DFT results

compound & space group & lab value & method & result \\
\hline
Ti3Ni2Ga3 & P-62m & - & r2SCAN & imaginary part of the interband dielectric function at 0.5 eV 59; imaginary part of the interband dielectric function at 0.75 eV 32; imaginary part of the interband dielectric function at 1 eV 39; imaginary part of the interband dielectric function at 1.25 eV 49; imaginary part of the interband dielectric function at 1.5 eV 34; imaginary part of the interband dielectric function at 2 eV 27 \\
Ca2MnPt3Ga4 & P-4m2 & - & r2SCAN & Ca 3d partial density of states at the Fermi level per eV per Ca atom 0.36; Mn 3d partial density of states at the Fermi level per eV per Mn atom 0.56; Pt 5d partial density of states at the Fermi level per eV per Pt atom 0.26; Ga 4s partial density of states at the Fermi level per eV per Ga atom 0.049; Ga 4p partial density of states at the Fermi level per eV per Ga atom 0.51 \\
C18H36I20N4 & P-1 & - & r2SCAN with spin–orbit coupling & spin-splitting energy ΔE (VB) 0.00 meV; linear spin-splitting coefficient for holes 0.00 eV Å; spin-splitting energy ΔE (CB) 0.00 meV; conduction band spin splitting parameter α_c 0.00 eV Å \\
Tl2BeGeS4 & I-4 & - & r2SCAN & Be–S nearest-neighbor distance 2.13 Å; Ge–S nearest-neighbor distance 2.24 Å; Tl–S nearest-neighbor distance 3.14 Å \\
Cr2MnNi9 & P4/mmm & - & r2SCAN & 3d orbital population per Cr atom (occupied states) 5.1; Cr 3d-band center vs. E_F (occupied states) -2.12 eV; 3d orbital population per Mn atom (occupied states) 5.7; Mn 3d-band center vs. E_F (occupied states) -2.62 eV; 3d orbital population per Ni atom (occupied states) 8.8; Ni 3d-band center vs. E_F (occupied states) -2.20 eV \\
PbOsBr6 & C2/c & - & HSE06 & calculated minimum vertical gap between the valence and conduction bands 1.52 eV \\
Fe2RhPt & I4/mmm & - & r2SCAN & magnetic moment per atom 0.00 μB/atom \\
Rb2PbUO6 & Fm-3m & - & r2SCAN & hull distance 5 meV per atom; cohesion energy 4.96 eV/atom; crystal density 7.55 g cm⁻³; energy of formation including the spin-orbit interaction -2.272 eV/atom \\
LaAsS & Pnma & - & r2SCAN & elastic constant C44 67.5 GPa; elastic constant C55 38.0 GPa; elastic constant C66 39.7 GPa \\
Pd14InSb & P4/mmm & - & r2SCAN & Re ε_r at 633 nm wavelength -11; dielectric loss factor ε″ at 633 nm wavelength 19 \\
C18H20MnN4O6S2 & P-1 & - & r2SCAN+rVV10 shifted to the HSE06 gap & long-wavelength refractive index 1.79; ε_inf 3.21; 589 nm refractive index 1.93; birefringence in the long-wavelength limit 0.385; birefringence Δn at 589 nm 0.616; E_onset (direct absorption, α = 1/μm) 2.28 eV \\
TlTmIn2Cl6 & R-3 & - & r2SCAN+rVV10 & Tm–Cl nearest-neighbor distance 2.58 Å; In–Cl nearest-neighbor distance 3.11 Å; Tl–Cl nearest-neighbor distance 3.15 Å \\
Mg5Pd4Al4 & I4/m & - & r2SCAN & V_zz(Pd) 1.49 ×10²¹ V/m²; electric field gradient asymmetry η at the palladium nucleus 0.27; unsigned quadrupole coupling constant (QCC) of Pd 23.8 MHz; highest ν_NQR(Pd) 7.05 MHz; V_zz(Al) 2.61 ×10²¹ V/m²; electric field gradient asymmetry η at the aluminum nucleus 0.52 \\
SrMg4Ir & Pmma & - & r2SCAN & ħω_p (intraband, unscreened) 3.52 eV; smallest eigenvalue of the unscreened plasma frequency tensor 2.70 eV; lowest volume plasmon energy E_p 10.44 eV; −Re(ε)/Im(ε) at a wavelength of 633 nm 0.77; solar absorptivity of the opaque material 34 %; luminous transmittance T_lum for a 10 nm thin film 39 % \\
Au3In2Sn & P2_1/m & - & r2SCAN & width of the hyperbolic frequency range 0.00 eV; mean interband ε″ (800–2500 nm) 68 \\
SrZnSnSe4 & Ama2 & SrZnSnSe4 (orthorhombic): band gap = 1.82 eV & r2SCAN with spin–orbit coupling & r2SCAN band gap with spin-orbit coupling 2.04 eV \\